First-principles data

Within PBE, neutral V_Sr in SrFe₂As₂ [I4/mmm] (25-atom host supercell, chemical potentials taken from the elemental phases) (remark: doubtful: the cells may be in different spin or electronic states, so their differences needn't come from the stated change) is found to have a defect formation enthalpy ΔHf of 2.68 eV.

Within LDA, ZrSn₃Se₃S₅ [P1] is found to have a volume per atom of 22.7 Å^3/atom.

Ga3PAsSb [Imm2] was studied in PBEsol, where its Voigt–Reuss–Hill shear modulus equals 40.28 GPa, its modulus of elasticity (Hill average) equals 100.5 GPa, its νH equals 0.248, its calculated Vickers hardness (empirical relation) equals 6.082 GPa and its longitudinal wave speed cL in a polycrystal equals 4.844 km/s.

The (100) surface of TeSe5 [C2] (10.5 Å film) was studied in PBE0@PBE, where its E_vac − E_VBM equals 6.44 eV.